Simulation summary

With HSE06//r2SCAN+rVV10, we obtain for 4H-SiC(000-1), with one H on each top C atom, after replacing 9.2 H per nm² by F (0.98 nm² cell) (remark: a rebuilt layer, which a real surface needn't reach; on the hexagonally stacked one of this polytype's two terraces; r2SCAN+rVV10 missed its lab check on level shifts; this coverage is unstable against its neighbours, or a lower structure was missed) a shift of the vacuum level from the unmodified surface (against the potential deep in the slab) of 3.86 eV.
Calculations on the Si-decorated Σ19 (116)/[1$\bar{1}$0] STGB in BCC W (replacing W, 3.23 solute atoms per nm²) with PBEsol + Landauer transport (remark: the same calculation in r2SCAN missed its lab check on pure metals' clean boundaries; the functionals differ widely on the added resistance; may not be converged) yield a specific resistance added to the clean boundary's of 0.16 fΩ m², a specific resistance of 1.34 fΩ m², a mean electron reflection probability of 56.2 % and a Landauer conductance per area of 0.4198 ×10¹⁵ S/m².
Calculations on the reaction Ge-S + HCl → Ge-Cl + H-S of one molecule with one Ge-S bond in amorphous GeS2 (at one 2.22 Å bond picked as typical, with the attacked Ge bonded to 4 S, and the leaving S to 2 Ge at an angle of 106° to the bond, at the transition state) with r2SCAN+rVV10 (remark: a learned potential made the glass) yield a Bader charge of the attacked Ge of 1.40 e, a Bader charge of the leaving S of -0.50 e, a Bader charge of the molecule's Cl of -0.61 e and a Bader charge of the transferred H of 0.26 e.
Calculations on a Zn atom (neighbours O at 1.93, 2.02 and 2.06 Å; H at 1.63 Å; nearest metal Zn at 3.20 Å; 1.63 Å from the defect) at an O vacancy holding one H (charge -1; as H on metal; the missing O was bonded to 2 In and 2 Zn; nearest metals Zn at 1.7 Å, In at 1.9 Å, Zn at 2.2 Å, In at 2.4 Å and Zn at 3.3 Å) in amorphous In-Ga-Zn oxide (In:Ga:Zn = 3:1:1) with r2SCAN (remark: such values missed their lab check; a learned potential made the glass; it may ionize in a larger cell; metals trap two of the electrons, and in HSE06 such forms are almost never as stable as charge +1) yield a quadrupole coupling C_Q of ⁶⁷Zn of -19.9 MHz and a field-gradient asymmetry η of 0.38.
Calculations on the band of the torsion of NH2 bonded to Hf (2 modes per cell) at the reacting site after the step N-H* + N-Hf(NH2)3* → (N)2Hf(NH2)2* + NH3 (earlier: HfCl4 binds at N-H and loses Cl as HCl, then NH3 replaces the grafted group's Cl with NH2, releasing HCl (three times)) on β-Si3N4(0001) with 6.0 NH2 and 6.0 NH per nm² (1.5 nm² cell) with r2SCAN+rVV10 (remark: such values missed their lab check in r2SCAN+rVV10; the product may have lower forms; less sure, as it couples to atoms that were held) yield a harmonic wavenumber of the band's lowest mode of 390 cm-1 and a harmonic wavenumber of the band's highest mode of 422 cm-1.
Calculations on gaseous Fe(C4H6)(CO) (name: (butadiene)(carbonyl)iron) with CCSD(T)//ωB97X-D3(BJ) (remark: not checked against measurements; spin-contaminated) yield an adiabatic electron affinity of 0.86 eV and an anion vertical detachment energy of 1.66 eV.
With RPBE//r2SCAN+rVV10, we obtain for the etch step (*Si)2SiCl2 + Cl(g) → (*Si)SiCl3 + *Si• (Cl• breaking the Si-Si back bond; once the site has reacted with 1 Cl2) on Si(111) terminated with one Cl per outermost Si atom (A = 1.15 nm² per surface cell) (remark: r2SCAN+rVV10 missed its lab check on barriers; an adsorbed atom starts beneath the surface; includes the strain of a crowded layer; semilocal DFT tends to lower or remove radicals' barriers) an activation barrier (from the adsorbed state) of 0.55 eV.
Calculations on the Hf-N bond-breaking reaction in wet etching of an oxidized hafnium nitride surface (modeled as the cluster Hf(OH)$_3$-NH$_2$) by aqueous HCl (pathway with the new ligand coordinating to the metal first, 3 additional explicit waters, preformed etchant complex at 1 mol/L) with ωB97M-V/SMD//B3LYP-D4 (remark: this method missed its lab check; includes the metal's uptake of water; the metal may hold too few waters) yield a Gibbs energy of the reactant complex relative to the separated reactants (25 °C) of -162.6 kJ/mol, a Gibbs energy of the first transition state relative to the separated reactants (Hf-Cl forms, 25 °C) of -122.1 kJ/mol, a Gibbs energy of the intermediate relative to the separated reactants (with the bond whole and a new group other than water on the metal, 25 °C) of -159.5 kJ/mol, a Gibbs energy of the second transition state relative to the separated reactants (Hf-N breaks and H transfer, 25 °C) of -98.1 kJ/mol and a Gibbs energy of the product complex relative to the separated reactants (25 °C) of -157.4 kJ/mol.